Computed values

| formula | space group | functional | colour CIELAB (L*) | colour CIELAB (a*) | colour CIELAB (b*) | colour CIELAB (C*) |
|---|---|---|---|---|---|---|
| Ti2Pd8Ge | Immm | r²SCAN | 81 | -2 | -1 | 2 |
| Sc6WTe2 | P-62m | r²SCAN | 77 | 7 | 6 | 9 |
| Pd6GaSb | P4/mmm | r²SCAN | 85 | 0.00 | 1 | 1 |
| Pd3CuTe | P21/m | r²SCAN | 78 | 1 | 4 | 4 |
| YMg11In | C2/m | r²SCAN | 91 | 0.00 | -1 | 1 |
| Y5SnTe5 | C2/m | r2SCAN+rVV10 | 61 | 0.00 | -4 | 4 |
| AgSnSe | P21/c | r2SCAN+rVV10 | 71 | 0.00 | -3 | 3 |
| SrAg6Si2 | P4/mmm | r²SCAN | 81 | -1 | 4 | 4 |
| Ti4NbAl3 | P4/mmm | r²SCAN | 81 | 1 | 4 | 4 |
| Sr2Pt5Au5 | Pmmm | r²SCAN | 80 | 1 | 3 | 3 |
| Ca2Pt4Zn5 | Fmmm | r²SCAN | 81 | 1 | 6 | 6 |
| YRhPtAu | Pmmm | r²SCAN | 79 | -2 | 1 | 2 |
| Co2MoSi | P4/mmm | r²SCAN | 80 | -3 | -3 | 4 |
| La2Ni3InGe4 | P-4m2 | r²SCAN | 75 | -1 | 2 | 2 |
| Y3Pd4Ga2 | C2/m | r²SCAN | 78 | 5 | 11 | 12 |
| Li2La2Si3 | Cmcm | r²SCAN | 74 | 0.00 | 2 | 2 |
| Mg3AgAl3Ge2 | P-62m | r²SCAN | 81 | 4 | -4 | 6 |
| Ba5Ge2Si | I4/mcm | r²SCAN | 73 | -4 | 9 | 10 |
| Sr2CaAg6 | P6/mmm | r²SCAN | 85 | 0.00 | 0.00 | 0.00 |
| Nb3Rh2In3 | P-62m | r²SCAN | 79 | 2 | 3 | 4 |
| ZrCu | Pnma | r²SCAN | 78 | -1 | 8 | 8 |
| Sr2RhPt | Amm2 | r²SCAN | 69 | 3 | -3 | 4 |
| HfZrBi4 | I422 | r2SCAN+rVV10 | 80 | 0.00 | 2 | 2 |
| Zr2WMn3 | R-3m | r²SCAN | 80 | 1 | -1 | 1 |